Np2MnRb3Te6 [C2/m, monoclinic] was studied in r2SCAN+rVV10, where its neptunium 5f band centre (filled states only, Fermi level at zero) equals -0.90 eV, its Te 5s orbital occupancy per atom equals 1.7, its tellurium 5s band centre (filled states only, Fermi level at zero) equals -10.42 eV, its Te 5p orbital occupancy per atom equals 4.7 and its tellurium 5p band centre (filled states only, Fermi level at zero) equals -2.04 eV.